DFT results

Ta2C [P-3m1], dissolved Pt, rich limits set by the pure elements or spontaneous vacancies, ignoring other compounds | optB86b-vdW on r²SCAN geometries (remark: the same calculation in r2SCAN missed its lab check; this route is in doubt) | equilibrium activation energy of diffusion by Ta vacancies, from its most stable site (Ta-rich) 7.27 eV | equilibrium activation energy of diffusion by Ta vacancies, from its most stable site (C-rich) 6.27 eV